r2SCAN+rVV10 run on Si0.5Ge0.5(100)-(2×1), with one Cl on each dimer atom, F atom (in FN; bonded to N) of reacted NF3 (split into FN (on Ge and Si), F (on Si) and F (on Ge)), coverage 0.82 per nm² (remark: one random arrangement of the alloy; other products may be lower) finished: F-N bond distance = 1.45 Å, height relative to the topmost heavy atom of the surface before adsorption = -0.8 Å